dangling bond on an As atom back-bonded to two Ga atoms close to the As-terminated GaAs(001)/Al2O3 interface, 0.7 Å into the GaAs from interface 1, the upper As-terminated (001) face of GaAs against Al2O3, total charge 0, reaction: among the atoms of As-H + HF, a step that breaks As-H and F-H and forms As-As and H-H by r²SCAN (remark: one path at one site in one model; a more direct path may be much lower; a doubtful saddle; no saddle lies above both ends; not checked against measurements) -> energy of the transition state relative to the neutral passivated site alone and HF in the gas -0.30 eV
Si_2O≡Si dangling bond near the Si(001)/Al2O3 interface, 0.6 Å into the Si from interface 2, the lower (001) face of Si against Al2O3, total charge 0, reaction: Si-H + HF → Si-F + H2 by r²SCAN (remark: one path at one site in one model; r2SCAN's zero-point terms may not suit the hybrids; not checked against measurements) -> energy of the transition state relative to the neutral passivated site alone and HF in the gas 0.49 eV